Calculated properties

We ran HSE06 hybrid DFT on Ti$_{3}$IrPdIn$_{3}$ (space group P$\bar{6}$, #174) and found that its density of states within about 0.2 eV of the Fermi level is 0.386 states/eV per atom.